DFT results

non-crystalline SiO₂–Na₂O–P₂O₅–GeO₂ (71.1 mol% SiO₂, 12.7 mol% Na₂O, 7.8 mol% P₂O₅, 8.4 mol% GeO₂) by r2SCAN with HSE06's shift (remark: a learned potential made the glass) -> calculated E_Tauc 6.05 eV, refractive index at a wavelength of 633 nm 1.481
non-crystalline La₀.₄₈Si₀.₄₇Ti₀.₀₅O₁.₅₁N₀.₁₇ by r2SCAN (remark: a learned potential made the glass) -> formation energy per atom (ΔE_f) -3.165 eV per atom
non-crystalline Si₀.₆₅Ba₀.₃₅O₀.₅₈N₀.₇₁ by r2SCAN (remark: a learned potential made the glass) -> static dielectric constant ε_0 11.7
non-crystalline Si₀.₈₃Al₀.₀₉B₀.₀₈O₀.₉₆N₀.₆₄ by r2SCAN (remark: a learned potential made the glass) -> static dielectric constant ε_0 5.74
non-crystalline SnO₂–Al₂O₃–In₂O₃–Ga₂O₃ (50.7 mol% SnO₂, 23.9 mol% Al₂O₃, 14.9 mol% In₂O₃, 10.4 mol% Ga₂O₃) by r2SCAN with HSE06's shift (remark: a learned potential made the glass) -> refractive index at a wavelength of 633 nm 1.940
non-crystalline Al₂O₃–P₂O₅–B₂O₃–SiO₂ (26.7 mol% Al₂O₃, 23.3 mol% P₂O₅, 22.4 mol% B₂O₃, 27.6 mol% SiO₂) by r2SCAN with HSE06's shift (remark: a learned potential made the glass) -> calculated E_Tauc 7.30 eV, refractive index at a wavelength of 633 nm 1.492
amorphous Sn60Zn40 oxide by r2SCAN with HSE06's shift (remark: a learned potential made the glass) -> refractive index at a wavelength of 633 nm 2.082
non-crystalline ZrO₂–Ta₂O₅–TiO₂–HfO₂ (35.1 mol% ZrO₂, 17 mol% Ta₂O₅, 24.6 mol% TiO₂, 23.4 mol% HfO₂) by r2SCAN (remark: a learned potential made the glass) -> static dielectric constant ε_0 20.8
non-crystalline ZrO₂-SiO₂ (molar ratio 53:47) by r2SCAN with HSE06's shift (remark: a learned potential made the glass) -> calculated E_Tauc 5.39 eV, refractive index at a wavelength of 633 nm 1.836
non-crystalline Te₇₁Ge₁₆In₁₃ by r2SCAN+rVV10 (remark: a learned potential made the glass) -> mass density 5.595 g/cc, Young's modulus 21.9 GPa, mean number of nearest neighbours 2.85, mean bond distance 2.774 angstrom, formation energy per atom (E_form) -0.0583 eV per atom
amorphous Ge34As10Se28Te28 by r2SCAN with HSE06's shift (remark: a learned potential made the glass) -> refractive index at a wavelength of 1550 nm 3.613
non-crystalline SiO₂–Ta₂O₅–Al₂O₃ (66.7 mol% SiO₂, 28 mol% Ta₂O₅, 5.3 mol% Al₂O₃) by r2SCAN (remark: a learned potential made the glass) -> formation energy per atom (ΔE_f) -2.946 eV per atom